Simulation summary

Task: estimate the DFT (r2SCAN) result for triclinic barium lanthanum fluoride (BaLaF6) in P-1.
Answer: energy above hull 65 meV/atom, cohesive energy 5.18 eV/atom and density 5.08 g/cm³